DFT results

compound, symmetry, case, functional, result
SnGe3Si2N8, "Pm, monoclinic", biaxially strained by +1% in the (001) plane, GLLB-SC, theoretical band gap 3.5 eV
Ge15Si, "P3m1, trigonal", biaxially strained by -1.2% in the (0001) plane, GFN1-xTB (tight binding), "energy relative to the unstrained cell 3.190 meV/atom; mean in-plane stress, positive in tension -1.764 GPa"